Computed values

Task: estimate the r²SCAN result for orthorhombic Ca$_{3}$Ni$_{4}$Ge$_{4}$(101) surface [Immm] (no spin).
Answer: surface energy 1.10 J/m²

Q: What does r2SCAN+rVV10 give for orthorhombic Pb$_{7}$Sn$_{8}$MoTe$_{16}$(11$\bar{1}$) surface [Fmm2]?
A: The surface energy is 0.43 J/m².

Task: estimate the r²SCAN result for rhombohedral Nd$_{2}$Ru$_{3}$Pd(01$\bar{1}$5) surface [R$\bar{3}$m].
Answer: surface energy 1.68 J/m²

Task: estimate the GGA-PBEsol result for orthorhombic Co$_{2}$NiGe$_{2}$(010) surface [Pmma] (no spin).
Answer: surface energy 1.98 J/m²

Task: estimate the r²SCAN result for the (310) surface of Pb2MoO5 [C2/m].
Answer: surface energy 0.35 J/m²

Task: estimate the r²SCAN result for tetragonal FeNiPt$_{2}$(212) surface [P4/mmm].
Answer: surface energy 2.12 J/m²

Q: What does r2SCAN+rVV10 give for the (11$\bar{2}$3) facet of rhombohedral cesium hexafluorouranate(V) [R$\bar{3}$] (remark: perhaps lowered by a distortion)?
A: The surface energy is 0.25 J/m².

Q: What does r²SCAN give for θ-alumina(100) surface?
A: The surface energy is 0.81 J/m².
When Al2O3 (phase not stated) is measured, the mean surface energy is 0.905 J/m² (face).

Q: What does r2SCAN+rVV10 give for monoclinic pentasulfur hexanitride(111) surface [C2/c]?
A: The surface energy is 0.17 J/m².

Task: estimate the r²SCAN result for the (010) surface of Sr4LaO(BO3)3 [Cm] (remark: perhaps lowered by a distortion).
Answer: surface energy 1.89 J/m²

Task: estimate the r²SCAN result for the (10-12) surface of Nb4GaC2 [P63/mmc].
Answer: surface energy 2.61 J/m²

Task: estimate the r²SCAN result for the (201) surface of Ti3Rh5 [Pbam].
Answer: surface energy 2.26 J/m²

Q: What does r²SCAN give for tetragonal Be$_{8}$AlSn$_{7}$As$_{16}$(114) surface [I$\bar{4}$]?
A: The surface energy is 0.85 J/m².

Task: estimate the r²SCAN result for tetragonal Be$_{2}$GeSiN$_{4}$(100) surface [I$\bar{4}$].
Answer: surface energy 3.80 J/m²

Q: What does r²SCAN give for tetragonal MgZr$_{2}$Ga$_{2}$(221) surface [P4/mbm]?
A: The surface energy is 1.84 J/m².

Task: estimate the r2SCAN+rVV10 result for cubic dinitrogen tetroxide(503) surface [Im$\bar{3}$].
Answer: surface energy 0.16 J/m²

Task: estimate the r²SCAN result for the (001) surface of Bi3SbS6 [P21/m].
Answer: surface energy 0.19 J/m²

Task: estimate the r²SCAN result for orthorhombic Cu$_{8}$As(150) surface [Cmcm].
Answer: surface energy 1.15 J/m²

Task: estimate the r²SCAN result for cubic TiNbTc$_{2}$(111) surface [Fm$\bar{3}$m].
Answer: surface energy 3.15 J/m²

Task: estimate the r²SCAN result for rhombohedral GdNi$_{3}$(10$\bar{1}$1) surface [R$\bar{3}$m].
Answer: surface energy 1.78 J/m²

Task: estimate the r²SCAN result for the (101) surface of LiPb3 [I4/mmm].
Answer: surface energy 0.37 J/m²

Q: What does r²SCAN give for orthorhombic Y$_{2}$Ir$_{5}$B$_{4}$(133) surface [Fmmm]?
A: The surface energy is 2.11 J/m².

Q: What does r2SCAN+rVV10 give for cubic Th$_{3}$Ni$_{3}$Sb$_{4}$(211) surface [I$\bar{4}$3d] (no spin) (remark: may be polar)?
A: The surface energy is 1.58 J/m².

Q: What does RPBE give for the (010) surface of Tl2BiTe3 [Immm]?
A: The surface energy is 0.07 J/m².

Q: What does r²SCAN give for the (010) surface of Tc3Fe13 [Amm2]?
A: The surface energy is 2.58 J/m².

Task: estimate the r²SCAN result for tetragonal Sr$_{16}$GaRh$_{7}$Ta$_{8}$O$_{48}$(110) surface [I4/m].
Answer: surface energy 1.40 J/m²

Task: estimate the r²SCAN result for the (11-20) surface of ThIrGa [P-62m].
Answer: surface energy 1.43 J/m²

Q: What does r²SCAN give for trigonal Mn$_{5}$Co$_{6}$Ge(11$\bar{2}$1) surface [P$\bar{3}$m1]?
A: The surface energy is 2.39 J/m².

Q: What does r²SCAN give for rhombohedral TlScTe$_{2}$(10$\bar{1}$4) surface [R$\bar{3}$m]?
A: The surface energy is 0.27 J/m².

Task: estimate the r²SCAN result for triclinic Ba$_{8}$BiRh$_{7}$F$_{40}$(01$\bar{1}$) surface [P$\bar{1}$] (remark: may be polar).
Answer: surface energy 0.61 J/m²

Q: What does r2SCAN+rVV10 give for the (0001) surface of Hf2B3 [R-3m]?
A: The surface energy is 2.32 J/m².

Q: What does r²SCAN give for rhombohedral Zr$_{3}$Pd$_{4}$(10$\bar{1}$0) surface [R$\bar{3}$]?
A: The surface energy is 1.64 J/m².